Simulation summary

Crystal; Method; Spin moment of Pt [μB]
face-centered cubic platinum; RPBE; 0.00